Calculated properties

When C$_{26}$H$_{30}$N$_{12}$O$_8$ (space group P$\bar{1}$) is calculated with r²SCAN + SOC, the r2SCAN band gap with spin-orbit coupling is 2.65 eV.